HSE06 predicts that BaMnCoP2 (I-4m2) has a bulk modulus of 97 GPa.
r2SCAN gives tetragonal ZnMgC4N4S4 (I-4) (remark: doubtful) a m_e* of 7.98 m0.
PBEsol gives rhombohedral Ga5InSb6 (R3) (biaxially strained by -1% in the (0001) plane) a frequency of the lowest Γ-point optical mode (negative values denote imaginary frequencies) of 34.32 cm⁻¹.
HSE06 gives tetragonal W5AlTa4 (P4/mmm) (remark: without LO-TO splitting) a highest Γ-point phonon frequency of 351 cm⁻¹.